DFT results

[GGA-PBEsol] α-cristobalite SiO₂(101) surface with 4.9 single silanol groups per nm², band of the Si-O stretch of OH bonded to Si (mixed with the bend of OH bonded to Si; motion of the slab's own bonds; 7 modes per cell) at the reacting site before the step O-H* + Si(nPr)(OMe)3 → O-Si(OMe)3* + C3H8, A_cell = 1.6 nm² (remark: such values missed their lab check in r2SCAN+rVV10): ω_harm (intensity-weighted mean) = 907 cm-1